An O atom (bonded to 2 In and 1 Zn; 2.86 Å from the defect) at an O vacancy (charge +2; the missing O was bonded to 1 In, 1 Ga and 1 Zn; nearest metals Zn at 2.0 Å, Ga at 2.3 Å, In at 2.5 Å, Ga at 3.1 Å and Ga at 3.3 Å) in amorphous InGaZnO$_{4}$ (a-InGaZnO$_{4}$) was studied in HSE06 on r2SCAN geometries (remark: such values missed their lab check; a learned potential made the glass), where its nuclear quadrupole coupling constant C_Q of ¹⁷O equals 5.03 MHz.